{"compound": "clean bixbyite In2O3(111) surface", "system": "surface In atom (bonded to 4 O, and to 2 F of the adsorbate; 1.0 Å below the adsorbate-free surface's top heavy atom) beside reacted WF6 (split into F5W (on In and O) and F (on In)), coverage 0.56 per nm²", "method": "r²SCAN ΔSCF on r²SCAN+rVV10 geometries", "remark": "its lab check passed, but had no case like this; its calibration, in a metal, may not carry over; other products may be lower", "In 3d5/2 BE (vs. E_vac of the adsorbate-free surface, one-point calibration to experiment) [eV]": 449.80}
{"compound": "a-InGaZnO4 with OH coverage of 6.9 nm⁻²", "system": "surface In atom (bonded to 5 O; 3.8 Å below the adsorbate-free surface's top heavy atom) beside the adsorbed product of the step O-H* + O-AlMeCl* → (O)2AlCl* + CH4 (earlier: AlMe2Cl monomer binds at O-H and loses Me as CH4), coverage 0.86 per nm²", "method": "PBEsol ΔSCF on r²SCAN+rVV10 geometries", "remark": "its lab check passed, but had no case like this; one small patch, and a learned potential made the glass; the surface is metastable, as it has a lower form; its calibration, in a metal, may not carry over; the product may have lower forms", "In 3d5/2 BE (vs. E_vac of the adsorbate-free surface, one-point calibration to experiment) [eV]": 449.01}
{"compound": "β-Si3N4 (0001) facet functionalized with OH at 6.0/nm² and NH at 6.0/nm²", "system": "In atom (bonded to 3 C, and to O of the surface) of intact adsorbed InMe3, coverage 0.67 per nm²", "method": "r²SCAN ΔSCF on r²SCAN+rVV10 geometries", "remark": "its lab check passed, but had no case like this; the surface is metastable, as it has a lower form; its calibration, in a metal, may not carry over", "In 3d5/2 BE (vs. E_vac of the adsorbate-free surface, one-point calibration to experiment) [eV]": 449.51}